Calculated properties

Crystal  Symmetry  Case  experimental value  Method  Remark  Formation energy [eV per atom]
cubic MgGe$_{2}$TeO$_{6}$  Fm$\bar{3}$m, No. 225  -  -  r²SCAN  -  -1.17
Nb2SSe2Te  P3m1  P3m1 order with 27% unlike pairs  -  MACE-MPA-0 (machine-learned potential)  doubtful: it includes the strain energy of another functional's geometry  -0.78
hexagonal CuCo$_{2}$Ni  P$\bar{6}$m2, No. 187  -  -  WC  doubtful: it includes the strain energy of another functional's geometry  0.08
GaAlNAs  R3m  -  -  r²SCAN  -  -0.37
trigonal Mg$_{3}$Hg$_{3}$Se$_{2}$Te$_{4}$  P3m1, No. 156  -  -  GGA-PBEsol  -  -0.57
WReS4  -  sheet  -  PET-MAD-S 1.6 (machine-learned potential)  -  -0.72
triclinic TaVMoO$_{8}$  P1, No. 1  P1 chemical order, 100% hetero-pairs  -  LDA  doubtful: it includes the strain energy of another functional's geometry  -2.64
hexagonal Au$_{2}$In  P6$_{3}$/mmc, No. 194  -  -  MACE-MPA-0 (machine-learned potential)  -  -0.11
KNaNiF4  Fmm2  -  -  GGA-PBEsol  doubtful: it includes the strain energy of another functional's geometry  -2.26
wurtzite ZnS  P63mc  started as wurtzite  ZnS (phase not stated): formation enthalpy = -205.6 kJ/mol, or -1.065 eV/atom (298 K)  GGA-PBE  -  -0.80
orthorhombic Zn$_{3}$SiTe  Pmmm, No. 47  -  -  MACE-MPA-0 (machine-learned potential)  doubtful: it relaxed to a cell whose proportions differ from the given one's by over 8%  0.15
monoclinic MnVO$_{2}$S$_{2}$  Pm, No. 6  -  -  GGA-PBE  doubtful: it includes the strain energy of another functional's geometry  -1.20
trigonal Pb$_{2}$ZnI$_{6}$  P3m1, No. 156  -  -  PET-OMat-S (machine-learned potential)  doubtful: it includes the strain energy of another functional's geometry  -0.69
hexagonal Ni$_{3}$HgIn  P6$_{3}$/mmc, No. 194  -  -  GGA-PBE  -  0.05
tetragonal Ca$_{3}$CdO$_{4}$  P4/mmm, No. 123  -  -  GGA-PBEsol  -  -2.56
Ni4GeSi3  R3  -  -  PET-OMat-S (machine-learned potential)  -  -0.32